{"compound": "ZrHf2C3", "space_group": "No. 10", "method": "DFT-PBEsol", "mean nearest-neighbour (NN) distance of carbon for a coordination number of 6 [Å]": 2.314}
{"compound": "Zr3HfC3N", "space_group": "No. 38", "method": "DFT-PBE", "mean nearest-neighbour (NN) distance of carbon for a coordination number of 6 [Å]": 2.332}
{"compound": "Nb4Ta4C7P", "space_group": "No. 44", "method": "DFT-PBE", "mean nearest-neighbour (NN) distance of carbon for a coordination number of 6 [Å]": 2.299}
{"compound": "VNb4Ta3C8", "space_group": "No. 8", "method": "DFT-r2SCAN", "mean nearest-neighbour (NN) distance of carbon for a coordination number of 6 [Å]": 2.254}